Calculated properties

orthorhombic LiCuPaTe3 (Cmcm)
functional: r²SCAN+rVV10
quadrupole coupling size (Cu): 5.38 MHz
highest NQR line (Cu): 2.94 MHz

orthorhombic (NO2)SbF6 (Cmmm)
functional: r²SCAN+rVV10
quadrupole coupling size (N): 0.191 MHz
highest NQR line (N): 0.182 MHz
field gradient Vzz (O): 12.9 ×10²¹ V/m²
field gradient's asymmetry (O): 0.02
quadrupole coupling size (O): 7.98 MHz
highest NQR line (O): 2.39 MHz

tetragonal Tl2SeBr2Cl4 (I4/m)
functional: r²SCAN+rVV10
quadrupole coupling size (Br): 317 MHz
highest NQR line (Br): 158 MHz
field gradient Vzz (Cl): 20.3 ×10²¹ V/m²
field gradient's asymmetry (Cl): 0.01
quadrupole coupling size (Cl): 40.1 MHz
highest NQR line (Cl): 20.1 MHz

monoclinic Na2Sr3ThS6 (C2/m)
functional: r²SCAN+rVV10
quadrupole coupling size (Th): 239 MHz
highest NQR line (Th): 67.5 MHz

monoclinic Rb2MgNp2S6 (C2/m)
functional: r²SCAN+rVV10
quadrupole coupling size (Mg): 1.85 MHz
highest NQR line (Mg): 0.530 MHz

Mn3Cr2Si3O12 garnet
functional: r²SCAN+U
quadrupole coupling size (O): 3.47 MHz
highest NQR line (O): 1.01 MHz

monoclinic CuSbBO5 (C2/c)
functional: r²SCAN+U
quadrupole coupling size (Sb): 107 MHz
highest NQR line (Sb): 29.4 MHz
field gradient Vzz (B): 0.59 ×10²¹ V/m²
field gradient's asymmetry (B): 0.77
quadrupole coupling size (B): 0.577 MHz
highest NQR line (B): 0.315 MHz

tetragonal Sc2Pt4ZnSi3 (P-4m2)
functional: r²SCAN
quadrupole coupling size (Zn): 5.46 MHz
highest NQR line (Zn): 1.64 MHz